Computed values

rev-vdW-DF2 run on adsorbed CH2C(CH)O on Pt(111) finished: minimum adsorbate–surface C–Pt distance = 2.06 angstrom, intramolecular C–H bond length of the adsorbed species = 1.10 angstrom, length of the longest C-C bond within the adsorbed species = 1.51 angstrom, intramolecular C–O bond length of the adsorbed species = 1.22 angstrom